Computed values

## BeCaC(001) surface [P4/nmm]
DFT-r2SCAN results
work function: 2.85 eV

## Cu3Cs2Se4 [Ibam]
DFT-r2SCAN results
net magnetic moment: 0.00 μB/atom

## MnCoPtSn [F-43m]
DFT-r2SCAN results
density: 11.58 g/cm³
energy above competing phases: 45 meV/atom
cohesive energy: 4.59 eV/atom
states at Fermi level: 0.16 per eV per atom

## Cu3Bi3O11 [Pn-3]
DFT-r2SCAN results
largest atomic moment: 0.65 μB
magnetisation: 0.25 T
size of the spin polarisation at Fermi level: 100 %
lead of parallel spins over the best other order: 6 meV per magnetic atom

## CuV2O6 [I-42d]
DFT-HSE06 results
net magnetic moment: 0.00 μB/atom

## Mg23Ca6(331) surface [Fm-3m]
DFT-PBEsol results
surface energy: 0.76 J/m2

## HfNTe [P4/nmm]
revTPSS results
volume: 19.7 Å³/atom

## RuZn [P4/nmm], (001) surface
DFT (LDA) results
surface energy: 1.24 J/m2

## Be2CdMgS4 [P2_1]
DFT-r2SCAN results
density: 3.15 g/cm³
energy above competing phases: 43 meV/atom
cohesive energy: 3.96 eV/atom

## PtMg5Ca18O24 [P-1]
PBE0 results
density: 3.83 g/cm³

## rock-salt SrO [Fm-3m]
DFT-r2SCAN results
mean linear thermal expansion at 300 K in the full quasi-harmonic approximation by r2SCAN: 13.2 10⁻⁶/K
share of the positive part of the expansion at 300 K that modes with a negative Grüneisen parameter cancel, by r2SCAN: 0.00 %
measured: linear thermal expansion coefficient 13.7 10⁻⁶/K

## La2O3 [P63mc]
DFT-r2SCAN results
formation energy: -3.55 eV/atom
measured: La2O3 (A-type, P-3m1): formation enthalpy -1794 kJ/mol, or -3.719 eV/atom